First-principles data

Crystal; Space group; Method; Calculated bandgap energy [eV]
Rb₃Ru₂O₆; R3, rhombohedral; DFT-r2SCAN; 0.69
Sr₆UO₈; Fm-3m, cubic; DFT-HSE06; 1.92
C6H11N3O6; P-1; DFT-HSE06; 4.50
FrSr2IO6; R3; DFT-HSE06; 4.22
Cs₂NaZrOF₅; I4mm, tetragonal; DFT-HSE06; 6.72
SrEu2SbI3; P4/mmm; r2SCAN+rVV10; 0.00
ordered CaHf₀.₅Zr₀.₅Sb₂; P2/m, monoclinic; DFT-HSE06; 0.00
Ba₂AuGaP; P2₁/m, monoclinic; DFT-HSE06; 0.00
NbHSe₂; R3m, rhombohedral; DFT-HSE06; 1.96
K₄Pu₃ZrO₁₂; Im-3m, cubic; DFT-HSE06; 2.41
Na₂U₂ZrS₆; C2/m, monoclinic; DFT-r2SCAN; 0.00
Y₆Ir₅Al₇; P6₃/mcm, hexagonal; DFT-r2SCAN; 0.00